Calculated properties

Compound; Space group; Theory; Mean nearest-neighbour (NN) distance of lead for a coordination number of 4 [Å]
Co4In3Sn4Pb; Amm2; r2SCAN; 2.780